First-principles data

GGA-PBEsol run on CsCl-type ruthenium monosilicide (Pm-3m), (110) slab, 12.4 Å thick finished: average nearest-neighbour interatomic distance = 2.474 angstrom, separation of the film's two opposite outermost atomic planes = 10.39 angstrom, minimum distance between any two atoms = 2.420 angstrom
GGA-PBE run on cubic Co1 Cu2 (Fm-3m), (110) slab, 3.9 Å thick finished: average nearest-neighbour interatomic distance = 2.395 angstrom, separation of the film's two opposite outermost atomic planes = 2.340 angstrom, minimum distance between any two atoms = 2.395 angstrom
PBE+D3(BJ) run on trigonal Hf1 Se1 Te1 (P3m1), 2D sheet, N = 4 layers finished: average nearest-neighbour interatomic distance = 2.736 angstrom, distance between the outermost atomic planes = 22.53 angstrom, average interlayer distance d = 6.383 angstrom
GGA-PBEsol run on wurtzite copper(I) chloride, (11-20) slab, 7.4 Å thick finished: average nearest-neighbour interatomic distance = 2.235 angstrom, separation of the film's two opposite outermost atomic planes = 5.538 angstrom, minimum distance between any two atoms = 2.224 angstrom
GGA-PBEsol run on orthorhombic SRO, (100) slab, 11.0 Å thick finished: average nearest-neighbour interatomic distance = 2.039 angstrom, separation of the film's two opposite outermost atomic planes = 10.29 angstrom, minimum distance between any two atoms = 1.848 angstrom
GGA-PBE run on trigonal As3 Ga1 In2 (P3m1), (11-20) slab, 4.3 Å thick finished: average nearest-neighbour interatomic distance = 2.536 angstrom, separation of the film's two opposite outermost atomic planes = 2.829 angstrom, minimum distance between any two atoms = 2.444 angstrom
GGA-PBEsol run on orthorhombic Si4 Ta1 Ti1 (F222), (110) slab, 6.2 Å thick finished: average nearest-neighbour interatomic distance = 2.441 angstrom, separation of the film's two opposite outermost atomic planes = 5.548 angstrom, minimum distance between any two atoms = 2.374 angstrom
GGA-PBEsol run on monoclinic Ag1 Cu2 Ni1 (P2_1/m), (010) slab, 4.0 Å thick finished: average nearest-neighbour interatomic distance = 2.436 angstrom, separation of the film's two opposite outermost atomic planes = 2.933 angstrom, minimum distance between any two atoms = 2.239 angstrom
GGA-PBEsol run on trigonal ordered Mg0.25Zn0.75O (P3m1), (11-20) slab, 6.5 Å thick finished: average nearest-neighbour interatomic distance = 1.904 angstrom, separation of the film's two opposite outermost atomic planes = 4.949 angstrom, minimum distance between any two atoms = 1.855 angstrom
GGA-PBE run on RuNi3N (C2/m), (010) surface, 11.8 Å film finished: average nearest-neighbour interatomic distance = 1.876 angstrom, separation of the film's two opposite outermost atomic planes = 11.43 angstrom, minimum distance between any two atoms = 1.770 angstrom
GGA-PBE run on cubic Al1 Mn3 (Fm-3m), (110) slab, 4.0 Å thick (remark: not the ground state; doubtful) finished: average nearest-neighbour interatomic distance = 2.384 angstrom, separation of the film's two opposite outermost atomic planes = 2.808 angstrom, minimum distance between any two atoms = 2.329 angstrom
r²SCAN run on rhombohedral ordered In0.4Ga0.4Al0.2Sb (R3m), (11-20) slab, 4.5 Å thick finished: average nearest-neighbour interatomic distance = 2.665 angstrom, separation of the film's two opposite outermost atomic planes = 3.115 angstrom, minimum distance between any two atoms = 2.602 angstrom